Calculated properties

the process IrF$_{2}$Cl(g) + e⁻ → IrFCl(g) + F⁺(g) + 2e⁻ was studied in B2GP-PLYP-D3(BJ)//ωB97X-D3(BJ) (remark: not checked against measurements), where its thermochemical reaction threshold ΔE(0 K) equals 20.64 eV.

the gas-phase dissociative ionization e⁻ + SnH2(CF3) → SnH2 + CF3⁺ + 2 e⁻ was studied in CCSD(T)//ωB97X-D3(BJ) (remark: not checked against measurements), where its thermochemical reaction threshold ΔE(0 K) equals 10.69 eV.

the gas-phase DEA reaction SnClI + e⁻ → SnCl + I⁻ was studied in CCSD(T)//ωB97X-D3(BJ) (remark: not checked against measurements), where its thermochemical reaction threshold ΔE(0 K) equals -0.29 eV.

Within PBE0-D3(BJ)//ωB97X-D3(BJ), the gas-phase dissociative electron attachment e⁻ + MoCp2F → MoCp2⁻ + F (remark: not checked against measurements) is found to have a thermochemical reaction threshold ΔE(0 K) of 3.86 eV.

Within r2SCAN-D4//ωB97X-D3(BJ), Mo(CO)3⁺ formation from gas-phase MoH(CO)3 (e⁻ + MoH(CO)3 → Mo(CO)3⁺ + H + 2e⁻) (remark: not checked against measurements) is found to have a thermochemical reaction threshold ΔE(0 K) of 9.92 eV.

Within CCSD(T)//ωB97X-D3(BJ), dissociative ionization of gas-phase C$_{2}$HCl$_{3}$ by electron impact to give CHClCCl⁺ + Cl + 2e⁻ (parent molecule: trichloroethylene) is found to have a thermochemical reaction threshold ΔE(0 K) of 12.49 eV.

Within r2SCAN-D4//ωB97X-D3(BJ), the gas-phase dissociative ionization e⁻ + SiHFClBr → SiFClBr + H⁺ + 2 e⁻ (remark: not checked against measurements) is found to have a thermochemical reaction threshold ΔE(0 K) of 17.34 eV.

Within CCSD(T)//ωB97X-D3(BJ), the gas-phase dissociative electron attachment e⁻ + BH2Et → BH2⁻ + C2H5 (remark: not checked against measurements; a ground state's spin is unsure) is found to have a thermochemical reaction threshold ΔE(0 K) of 4.07 eV.

the dipolar dissociation (DD) channel e⁻ + CrOCl → O⁻ + [CrCl]⁺ + e⁻ (gas phase) was studied in r2SCAN-D4//ωB97X-D3(BJ) (remark: not checked against measurements), where its thermochemical reaction threshold ΔE(0 K) equals 12.20 eV.

dissociative ionization of gas-phase AsO$_{2}$Br by electron impact to give AsOBr⁺ + O + 2e⁻ was studied in ωB97M-V//ωB97X-D3(BJ) (remark: not checked against measurements; unsure, as CCSD(T) disagrees), where its thermochemical reaction threshold ΔE(0 K) equals 13.13 eV.

the O$_{2}$CH⁻ + H dissociation channel of electron attachment to an isolated HCOOH molecule (parent molecule: formic acid) was studied in PBE0-D3(BJ)//ωB97X-D3(BJ) (remark: not checked against measurements), where its thermochemical reaction threshold ΔE(0 K) equals 1.21 eV.

Within r2SCAN-D4//ωB97X-D3(BJ), the gas-phase DEA reaction MoCl$_{3}$I + e⁻ → MoCl$_{2}$I + Cl⁻ (remark: not checked against measurements) is found to have a thermochemical reaction threshold ΔE(0 K) of 0.13 eV.

the process CH$_{3}$CHF$_{2}$(g) + e⁻ → CH$_{3}$CF$_{2}$(g) + H⁺(g) + 2e⁻ (parent molecule: 1,1-difluoroethane) was studied in B2GP-PLYP-D3(BJ)//ωB97X-D3(BJ) (remark: this method's mean absolute error is over its lab check's limit), where its thermochemical reaction threshold ΔE(0 K) equals 17.76 eV.

Within ωB97M-V//ωB97X-D3(BJ), the dipolar dissociation (DD) channel e⁻ + CoHCl → H⁻ + [CoCl]⁺ + e⁻ (gas phase) (remark: not checked against measurements) is found to have a thermochemical reaction threshold ΔE(0 K) of 10.58 eV.

Within B2GP-PLYP-D3(BJ)//ωB97X-D3(BJ), the gas-phase DEA reaction NiHI + e⁻ → NiH + I⁻ (remark: not checked against measurements; spin-contaminated) is found to have a thermochemical reaction threshold ΔE(0 K) of -0.33 eV.

the gas-phase dissociative electron attachment e⁻ + Pd(OAc)2 → Pd(OAc) + OAc⁻ was studied in PBE0-D3(BJ)//ωB97X-D3(BJ) (remark: not checked against measurements), where its thermochemical reaction threshold ΔE(0 K) equals 0.31 eV.

the SnCl$_{2}$(NH$_{2}$)⁻ + Cl dissociation channel of electron attachment to an isolated SnCl$_{3}$(NH$_{2}$) molecule was studied in ωB97M-V//ωB97X-D3(BJ) (remark: not checked against measurements), where its thermochemical reaction threshold ΔE(0 K) equals 0.20 eV.

dissociative ionization of gas-phase CoClBr by electron impact to give CoBr⁺ + Cl + 2e⁻ was studied in B2GP-PLYP-D3(BJ)//ωB97X-D3(BJ) (remark: not checked against measurements), where its thermochemical reaction threshold ΔE(0 K) equals 12.69 eV.

the process VO(OH)(g) + e⁻ → V(OH)(g) + O⁺(g) + 2e⁻ was studied in CCSD(T)//ωB97X-D3(BJ) (remark: not checked against measurements; a large triples correction), where its thermochemical reaction threshold ΔE(0 K) equals 20.19 eV.

Within r2SCAN-D4//ωB97X-D3(BJ), the gas-phase ion-pair formation e⁻ + Ta(NEt)F3 → Ta(NEt)F2⁺ + F⁻ + e⁻ (remark: not checked against measurements) is found to have a thermochemical reaction threshold ΔE(0 K) of 11.13 eV.

Within r2SCAN-D4//ωB97X-D3(BJ), the gas-phase ion-pair formation e⁻ + InHEt2 → InHEt⁺ + C2H5⁻ + e⁻ (remark: not checked against measurements) is found to have a thermochemical reaction threshold ΔE(0 K) of 8.81 eV.

the gas-phase dissociative electron attachment e⁻ + SnF(NH2)3 → Sn(NH2)3⁻ + F was studied in PBE0-D3(BJ)//ωB97X-D3(BJ) (remark: not checked against measurements), where its thermochemical reaction threshold ΔE(0 K) equals 2.97 eV.

Within r2SCAN-D4//ωB97X-D3(BJ), the gas-phase dissociative ionization e⁻ + FeCp(CO) → FeCp + CO⁺ + 2 e⁻ (remark: not checked against measurements; a ground state's spin is unsure) is found to have a thermochemical reaction threshold ΔE(0 K) of 16.13 eV.

the gas-phase dissociative ionization e⁻ + Al(tBu) → Al⁺ + tBu + 2 e⁻ was studied in ωB97M-V//ωB97X-D3(BJ) (remark: not checked against measurements), where its thermochemical reaction threshold ΔE(0 K) equals 8.17 eV.